According to r2SCAN+rVV10, N substituting for O at the 180° domain wall on (110) in ferroelectric orthorhombic (Pca2_1) HfO₂ (with the tetragonal pattern reversed and the polar layers in register, charge -1, defect at (0.25, 0.75, 0.25) of the non-polar parent's cell, 3-fold O site, one defect per 73 Å² of wall) (remark: not checked against measurements; uncorrected for its images' field, which can attract the wall) has an energy of attraction between the defect and the domain wall (negative if they repel) of -0.002 eV and a magnitude of the energy change of the defect from one domain to the other of 0.001 eV.